r2SCAN+rVV10 predicts that the reaction B-N + NH3 → B-NH2 + H-N of one molecule with one B-N bond in a-SiBCN (8 at.% H, Si28B24N54C8H10 supercell) (at one 1.51 Å bond picked for a low product, with the attacked B bonded to 3 N, and the leaving N to 1 B and 2 Si at angles of 96° and 105° to the bond, with the molecule beside it, before it reacts) (remark: the glass is a bond-switching model) has a Bader charge of the attacked B of 2.26 e, a Bader charge of the leaving N of -2.31 e, a Bader charge of the molecule's N of -1.22 e and a Bader charge of the transferred H of 0.41 e.

harmonic transition-state theory on r2SCAN+rVV10//rev-vdW-DF2 predicts that the dissociation of SiBr2Cl2* into SiBr2Cl* and Cl* on Si-terminated hexagonal MoSi2(10-11) (remark: the same calculation in rev-vdW-DF2 missed its lab check on barriers) has a log10 of the forward rate constant in s⁻¹ (200 °C) of 3.2, a log10 of the forward rate constant in s⁻¹ (300 °C) of 4.8, a log10 of the forward rate constant in s⁻¹ (400 °C) of 5.9 and a log10 of the reaction probability per collision from the gas (300 °C) of -8.1.

r2SCAN+rVV10//rev-vdW-DF2 gives the elementary step IrH* + H* ⟶ Ir* + H2* on Al/Ir-terminated IrAl(110) (remark: this method puts whole depositions too far uphill) a reaction energy (each species adsorbed separately) of 1.31 eV.

r2SCAN meta-GGA predicts that an O atom (bonded to 1 In, 1 Ga and 1 Zn; to 1 In, 1 Ga and 2 Zn without the defect; 2.56 Å from the defect) at interstitial H (charge -1; as a hydroxyl; nearest metals Zn at 2.4 Å, Zn at 2.5 Å, In at 2.6 Å, Zn at 3.0 Å and Ga at 3.4 Å) in glassy InGaZnO4 (remark: not checked against measurements; a learned potential made the glass; metals trap two of the electrons, and in HSE06 such forms are almost never as stable as charge +1; without the cell's charged background, about 0.2 eV higher per unit of positive charge; with the core hole its sign may differ) has an initial-state O 1s binding-energy shift (relative to its element's mean in the defect-free film) of -0.74 eV and an initial-state O 1s binding-energy shift (relative to the same atom without the defect) of -1.38 eV.

harmonic transition-state theory on RPBE//rev-vdW-DF2 gives the elementary step CCH2OH* + * → CH2C* + OH* on Co(0001) a log10 of the forward rate constant in s⁻¹ (200 °C) of 3.3, a log10 of the forward rate constant in s⁻¹ (300 °C) of 4.9, a log10 of the forward rate constant in s⁻¹ (400 °C) of 6.0 and a log10 of the backward rate constant in s⁻¹ (300 °C, per site at unit coverages) of 0.9.

harmonic transition-state theory on r2SCAN+rVV10//rev-vdW-DF2 gives the reaction Mo(NH)F4* → MoF4* + NH* on Mo/N-terminated β-Mo2N(001) (remark: the same calculation in rev-vdW-DF2 missed its lab check on barriers; may include the slab's own magnetism) a log10 of the backward rate constant in s⁻¹ (300 °C, per site at unit coverages) of -3.4.

r2SCAN meta-GGA gives a zinc–hydrogen defect pair (Zn(Al)–H(i)) in alpha-aluminum(III) oxide (in the q = 0 charge state) (remark: such values missed their lab check, which had only other elements) an initial-state Al 2p binding-energy shift from the perfect crystal (one atom 2.5 Å from the defect's centre) of 0.17 eV, an initial-state Al 2p binding-energy shift from the perfect crystal (one atom 2.6 Å from the defect's centre, the lower in value of 2 sorts there) of -0.04 eV, an initial-state Al 2p binding-energy shift from the perfect crystal (one atom 2.6 Å from the defect's centre, the higher in value of 2 sorts there) of 0.03 eV, an initial-state Al 2p binding-energy shift from the perfect crystal (one atom 2.7 Å from the defect's centre) of -0.03 eV and an initial-state Al 2p binding-energy shift from the perfect crystal (one atom 3.0 Å from the defect's centre) of 0.06 eV.

TASK on r2SCAN geometries gives InAs (F-43m) with Zn on 3.7% of the In sites (6.6×10²⁰ cm⁻³) (periodic array of neutral dopants, at the undoped r2SCAN+rVV10 lattice, no spin-orbit coupling) (remark: the same calculation in HSE06 missed its lab check) a rise of the absorption edge of 0.400 eV, an optical effective mass of the holes of 0.470 m_e and a unscreened plasma energy of 1.39 eV.

r2SCAN+rVV10 predicts that sodium at an interstitial site (Na(i)) in 2H-tungsten(IV) selenide has a Bader charge of the Na atom (defect charge +1) of 0.83 e.

HSE06 hybrid DFT predicts that an O vacancy with 2 N in place of 2 O beside it near the interface of amorphous HfO2 on amorphous In2O3 (0.0 Å into the amorphous HfO2 from interface 1) (remark: one site in one model) has a net spin moment (charge state +4) of 0.00 μB.

binary-encounter-Bethe (BEB) theory on Hartree-Fock orbitals with an ωB97M-V threshold predicts that gaseous WSF (name: fluorosulfidotungsten) (remark: not checked against measurements; Hartree-Fock's electronic state may differ from DFT's) has a total electron-impact ionization cross section at 10 eV of 0.0746 Å², a total electron-impact ionization cross section at 12 eV of 0.525 Å², a total electron-impact ionization cross section at 15 eV of 1.98 Å², a total electron-impact ionization cross section at 20 eV of 4.04 Å², a total electron-impact ionization cross section at 30 eV of 6.75 Å² and a total electron-impact ionization cross section at 50 eV of 8.72 Å².

RPBE on r2SCAN geometries gives In on W's site at the coherent twin boundary on (112) in W (Im-3m) (remark: not checked against measurements) a segregation energy (on the site nearest the fault plane, negative if bound) of -0.149 eV and a segregation energy (on the lowest site near the fault, negative if bound) of -0.332 eV.